Simulation summary

Within ωB97M-V/SMD//B3LYP-D4 with no outer waters, aqueous [ZrCl6]²⁻ (octahedral, singlet) is found to have a highest occupied molecular orbital (HOMO) energy of -9.668 eV, a LUMO energy level (E_LUMO, potentially a diffuse state) of 0.441 eV, an implicit-solvent free energy of solvation of -652.2 kJ mol⁻¹ and a dipole moment about the center of mass of 0.01 D. Within ωB97M-V/SMD//B3LYP-D4 with no outer waters, aqueous [La(OH)(H2O)7]²⁺ (dodecahedral, singlet) is found to have a highest occupied molecular orbital (HOMO) energy of -10.230 eV, a LUMO energy level (E_LUMO, potentially a diffuse state) of 0.257 eV, an implicit-solvent free energy of solvation of -1000.2 kJ mol⁻¹ and a dipole moment about the center of mass of 14.01 D. [MoF₂(OH)(H₂O)₃] (solvent: water) (octahedral, quartet) was studied in ωB97M-V/SMD//B3LYP-D4 with no outer waters, where its highest occupied molecular orbital (HOMO) energy equals -7.542 eV, its LUMO energy level (E_LUMO, potentially a diffuse state) equals 0.527 eV, its implicit-solvent free energy of solvation equals -290.2 kJ mol⁻¹ and its electric dipole moment (μ) equals 20.71 D. aqueous-phase [RhCl₄(H₂O)₂]− (octahedral, singlet) was studied in ωB97M-V/SMD//B3LYP-D4 with no outer waters, where its highest occupied molecular orbital (HOMO) energy equals -9.232 eV, its LUMO energy level (E_LUMO, potentially a diffuse state) equals -0.199 eV, its implicit-solvent free energy of solvation equals -277.8 kJ mol⁻¹ and its dipole moment about the center of mass equals 12.40 D. [CuI(H₂O)₄]+ in water (square pyramidal, doublet) was studied in ωB97M-V/SMD//B3LYP-D4 with no outer waters, where its highest occupied molecular orbital (HOMO) energy equals -9.128 eV, its LUMO energy level (E_LUMO, potentially a diffuse state) equals -1.661 eV, its implicit-solvent free energy of solvation equals -346.7 kJ mol⁻¹ and its dipole moment about the center of mass equals 15.86 D. Within ωB97M-V/SMD//B3LYP-D4 with no outer waters, aqueous [Ge(HPO4)(OH)3]⁻ (tetrahedral, singlet, ligand bound by 1 phosphoryl O, protonated at phosphoryl O; ligand, in any protonation state: phosphate) is found to have a highest occupied molecular orbital (HOMO) energy of -10.313 eV, a LUMO energy level (E_LUMO, potentially a diffuse state) of 0.553 eV, an implicit-solvent free energy of solvation of -316.2 kJ mol⁻¹ and a dipole moment about the center of mass of 13.81 D. Within ωB97M-V/SMD//B3LYP-D4 with no outer waters, the water-solvated anion C₃H₃N₂⁻ (singlet; ligand, in any protonation state: pyrazole) is found to have a highest occupied molecular orbital (HOMO) energy of -8.296 eV, a LUMO energy level (E_LUMO, potentially a diffuse state) of 1.529 eV, an implicit-solvent free energy of solvation of -266.8 kJ mol⁻¹ and a dipole moment about the center of mass of 5.04 D. Within ωB97M-V/SMD//B3LYP-D4 with no outer waters, aqueous [SeO3]²⁻ (trigonal pyramidal, singlet) is found to have a highest occupied molecular orbital (HOMO) energy of -8.349 eV, a LUMO energy level (E_LUMO, potentially a diffuse state) of 1.382 eV, an implicit-solvent free energy of solvation of -1021.2 kJ mol⁻¹ and a dipole moment about the center of mass of 6.37 D. [Cu(C₂H₃N₃)₂]+ in water (linear, singlet, ligand bound by 2 ring N, protonated at ring N ×2; ligand, in any protonation state: 1,2,4-triazole) was studied in ωB97M-V/SMD//B3LYP-D4 with no outer waters, where its highest occupied molecular orbital (HOMO) energy equals -9.615 eV, its LUMO energy level (E_LUMO, potentially a diffuse state) equals 0.879 eV, its implicit-solvent free energy of solvation equals -244.2 kJ mol⁻¹ and its dipole moment about the center of mass equals 5.13 D. Within ωB97M-V/SMD//B3LYP-D4 with no outer waters, TiF₆³⁻ (aq) (octahedral, doublet) is found to have a highest occupied molecular orbital (HOMO) energy of -6.151 eV, a LUMO energy level (E_LUMO, potentially a diffuse state) of 1.079 eV, an implicit-solvent free energy of solvation of -1890.0 kJ mol⁻¹ and a dipole moment about the center of mass of 0.00 D. [Co(HO₂)₂(H₂O)₃] (solvent: water) (trigonal bipyramidal, quartet, ligand bound by 2 O, protonated at O ×2; ligand, in any protonation state: peroxide) was studied in ωB97M-V/SMD//B3LYP-D4 with no outer waters, where its highest occupied molecular orbital (HOMO) energy equals -8.963 eV, its LUMO energy level (E_LUMO, potentially a diffuse state) equals 0.704 eV, its implicit-solvent free energy of solvation equals -137.7 kJ mol⁻¹ and its electric dipole moment (μ) equals 5.34 D. Within ωB97M-V/SMD//B3LYP-D4 with no outer waters, [Ta(C₂H₄NO₂)(OH)₄] (solvent: water) (distorted octahedral, singlet, ligand bound by 1 O on N and 1 carbonyl O, protonated at amide N; ligand, in any protonation state: acetohydroxamate) is found to have a highest occupied molecular orbital (HOMO) energy of -9.278 eV, a LUMO energy level (E_LUMO, potentially a diffuse state) of 0.789 eV, an implicit-solvent free energy of solvation of -114.6 kJ mol⁻¹ and an electric dipole moment (μ) of 10.51 D. Within ωB97M-V/SMD//B3LYP-D4 with no outer waters, aqueous [MoCl2(OH)(H2O)3] (octahedral, quartet) is found to have a highest occupied molecular orbital (HOMO) energy of -8.005 eV, a LUMO energy level (E_LUMO, potentially a diffuse state) of 0.485 eV, an implicit-solvent free energy of solvation of -175.7 kJ mol⁻¹ and an electric dipole moment (μ) of 10.51 D. Within ωB97M-V/SMD//B3LYP-D4 with no outer waters, [Co(HO₂)(H₂O)₅]²⁺ in aqueous solution (octahedral, quintet, ligand bound by 1 O, protonated at O; ligand, in any protonation state: peroxide) (remark: a ligand is largely a radical, so the oxidation state is only formal) is found to have a highest occupied molecular orbital (HOMO) energy of -10.863 eV, a LUMO energy level (E_LUMO, potentially a diffuse state) of -1.438 eV, an implicit-solvent free energy of solvation of -933.1 kJ mol⁻¹ and a dipole moment about the center of mass of 7.52 D. aqueous [Ti(C3H3O4)2(OH)2(H2O)] (distorted octahedral, singlet, ligand bound by 3 carboxyl O, protonated at carboxyl O ×2; ligand, in any protonation state: malonate) was studied in ωB97M-V/SMD//B3LYP-D4 with no outer waters, where its highest occupied molecular orbital (HOMO) energy equals -10.658 eV, its LUMO energy level (E_LUMO, potentially a diffuse state) equals -0.007 eV, its implicit-solvent free energy of solvation equals -186.1 kJ mol⁻¹ and its electric dipole moment (μ) equals 13.10 D. [Cu(C₂H₈N₂)(OH)] (solvent: water) (distorted T-shaped, singlet, ligand bound by 2 amine N; ligand, in any protonation state: ethylenediamine) was studied in ωB97M-V/SMD//B3LYP-D4 with no outer waters, where its highest occupied molecular orbital (HOMO) energy equals -7.851 eV, its LUMO energy level (E_LUMO, potentially a diffuse state) equals 0.892 eV, its implicit-solvent free energy of solvation equals -112.3 kJ mol⁻¹ and its electric dipole moment (μ) equals 11.22 D. Within ωB97M-V/SMD//B3LYP-D4 with no outer waters, aqueous-phase [Co(SO₄)(OH)(H₂O)₄]− (octahedral, quartet, ligand bound by 1 sulfuryl O; ligand, in any protonation state: sulfate) is found to have a highest occupied molecular orbital (HOMO) energy of -9.154 eV, a LUMO energy level (E_LUMO, potentially a diffuse state) of 0.662 eV, an implicit-solvent free energy of solvation of -394.6 kJ mol⁻¹ and a dipole moment about the center of mass of 10.42 D. aqueous [Ni(C6H5O7)(H2O)3]⁻ (octahedral, triplet, ligand bound by 1 alcohol OH and 2 carboxyl O, protonated at coordinated alcohol O; ligand, in any protonation state: citrate) was studied in ωB97M-V/SMD//B3LYP-D4 with no outer waters, where its highest occupied molecular orbital (HOMO) energy equals -9.549 eV, its LUMO energy level (E_LUMO, potentially a diffuse state) equals 0.666 eV, its implicit-solvent free energy of solvation equals -440.1 kJ mol⁻¹ and its dipole moment about the center of mass equals 22.99 D. the GeF(OH)₅²⁻ ion in water solution (octahedral, singlet) was studied in ωB97M-V/SMD//B3LYP-D4 with no outer waters, where its highest occupied molecular orbital (HOMO) energy equals -9.921 eV, its LUMO energy level (E_LUMO, potentially a diffuse state) equals 0.846 eV, its implicit-solvent free energy of solvation equals -949.1 kJ mol⁻¹ and its dipole moment about the center of mass equals 5.95 D. Within ωB97M-V/SMD//B3LYP-D4 with no outer waters, [Fe(C₅H₇O₂)(H₂O)₄]+ in water (octahedral, quintet, ligand bound by 2 carbonyl O; ligand, in any protonation state: acetylacetonate) is found to have a highest occupied molecular orbital (HOMO) energy of -8.371 eV, a LUMO energy level (E_LUMO, potentially a diffuse state) of 0.506 eV, an implicit-solvent free energy of solvation of -283.9 kJ mol⁻¹ and a dipole moment about the center of mass of 6.39 D. Within ωB97M-V/SMD//B3LYP-D4 with no outer waters, [Ru(NH₃)(OH)₄(H₂O)] (solvent: water) (octahedral, triplet) is found to have a highest occupied molecular orbital (HOMO) energy of -9.570 eV, a LUMO energy level (E_LUMO, potentially a diffuse state) of -0.632 eV, an implicit-solvent free energy of solvation of -167.1 kJ mol⁻¹ and an electric dipole moment (μ) of 8.67 D. [Zn(C₂H₂N₃)(H₂O)₅]+ in water (octahedral, singlet, ligand bound by 1 ring N; ligand, in any protonation state: 1,2,4-triazole) was studied in ωB97M-V/SMD//B3LYP-D4 with no outer waters, where its highest occupied molecular orbital (HOMO) energy equals -9.541 eV, its LUMO energy level (E_LUMO, potentially a diffuse state) equals 0.418 eV, its implicit-solvent free energy of solvation equals -376.7 kJ mol⁻¹ and its dipole moment about the center of mass equals 17.30 D. Within ωB97M-V/SMD//B3LYP-D4 with no outer waters, [WO₂(H₃SiO₄)(OH)(H₂O)₂] (solvent: water) (distorted octahedral, singlet, ligand bound by 1 O, protonated at O ×3; ligand, in any protonation state: silicate) is found to have a highest occupied molecular orbital (HOMO) energy of -10.779 eV, a LUMO energy level (E_LUMO, potentially a diffuse state) of 0.516 eV, an implicit-solvent free energy of solvation of -221.4 kJ mol⁻¹ and an electric dipole moment (μ) of 18.07 D. aqueous [TaBr(OH)4(H2O)] (distorted octahedral, singlet) was studied in ωB97M-V/SMD//B3LYP-D4 with no outer waters, where its highest occupied molecular orbital (HOMO) energy equals -9.554 eV, its LUMO energy level (E_LUMO, potentially a diffuse state) equals 0.579 eV, its implicit-solvent free energy of solvation equals -116.9 kJ mol⁻¹ and its electric dipole moment (μ) equals 8.27 D.